Calculated properties

At the optB88-vdW//rev-vdW-DF2 level, cyclo[C(CH2CH3)CH2CH2CH2CH]* + * → cyclo[C(CH2CH3)CH2CH2CHCH]* + H* over Mo(110) (remark: not checked against measurements) shows a ΔE of reaction with adsorbates at infinite separation of -0.44 eV.